Calculated properties

In$_{3}$Al$_{2}$BP$_{3}$Sb$_{3}$ (P31m) by GGA-PBEsol => electron band mass 0.10 m_e
ordered CsCaBr$_{2.5}$Cl$_{0.5}$ (I4/mmm) by GGA-PBE => electron band mass 0.35 m_e
Al6As4BiSb (C222) by GGA-PBEsol => electron band mass 0.10 m_e
ordered Mg$_{0.5}$Cd$_{0.5}$SO$_{4}$ (Amm2) by DFT-LDA => electron band mass 0.48 m_e
PbHgTe2 (R3m) by PBE+D3(BJ) (remark: doubtful: the gap is so narrow that the bands may be inverted) => electron band mass 0.24 m_e
tetradymite (Bi$_{2}$Te$_{2}$S), 2D slab, 1 layer by LDA (VWN) => electron band mass 0.09 m_e
BN (Fmm2), sheet, 3 layers by GLLB-SC => electron band mass 0.48 m_e
K$_{2}$Na$_{2}$H$_{4}$SeS$_{3}$ (Cm) by GGA-PBEsol => electron band mass 0.34 m_e
cadmium(II) carbonate (Pnma) by GGA-PBE => electron band mass 0.59 m_e
Ti$_{4}$PdPt$_{3}$SnSi$_{3}$ (R3m) by AM05 => electron band mass 0.59 m_e
CdMgAl2Ga2O8 (Imm2) by GGA-PBEsol => electron band mass 0.29 m_e
ordered Mg$_{0.25}$Cd$_{0.25}$Zn$_{0.5}$O (Pm) by GGA-PBE => electron band mass 0.17 m_e
PbZnO$_{2}$ (P4mm), 2D slab, 3 layers by DFT-LDA (remark: doubtful: the gap is so narrow that the bands may be inverted) => electron band mass 0.33 m_e
GeO2 (P6322) by GGA-PBE => electron band mass 0.45 m_e
AgBiMo$_{2}$O$_{8}$ (I$\bar{4}$) by GGA-PBE => electron band mass 1.56 m_e
Mo$_{3}$SeS$_{5}$ (Cm) by DFT-LDA => electron band mass 0.86 m_e
CaMgMn$_{3}$O$_{8}$ (Cm) by GGA-PBEsol (remark: doubtful) => electron band mass 2.05 m_e
PbSeO3 (P21/m), sheet, 2 layers by rVV10 => electron band mass 0.56 m_e
Na12Au2CuAgO8 (Amm2) by AM05 => electron band mass 1.00 m_e
Mg$_{2}$PCl (P$\bar{6}$m2) by GLLB-SC => electron band mass 0.37 m_e
ordered Ge$_{0.75}$Si$_{0.25}$O$_{2}$ (P2/m) by rVV10 => electron band mass 0.26 m_e
2H-WSSe (P63mc), sheet, 1 layer by DFT-LDA => electron band mass 0.66 m_e
Bi2Te2Se (R-3m), sheet, 2 layers by PBE+D3(BJ) => electron band mass 0.08 m_e
Sc$_{2}$AlN$_{3}$ (C2/c) by GGA-PBEsol (remark: doubtful) => electron band mass 0.29 m_e
ZnSiPAs (Cc) by GLLB-SC => electron band mass 0.37 m_e
HfZr$_{2}$O$_{6}$ (C2) by GGA-PBEsol => electron band mass 0.63 m_e
Al2B2PN3 (Fmm2) by r2SCAN+D3(BJ) => electron band mass 0.32 m_e
SnGe2S4O2 (P1) by GGA-PBE => electron band mass 0.41 m_e
Hf3S4Se2 (Cm) by PBE+D3(BJ) (remark: doubtful) => electron band mass 0.51 m_e
In3AlGa2N6 (Cm) by PBE+D3(BJ) => electron band mass 0.09 m_e
HfGeSi2O8 (C222) by r²SCAN => electron band mass 0.60 m_e
ordered Sn$_{0.5}$Ge$_{0.5}$S$_{0.5}$Se$_{0.5}$ (Pm), 2D slab, 1 layer by rVV10 (remark: doubtful) => electron band mass 0.25 m_e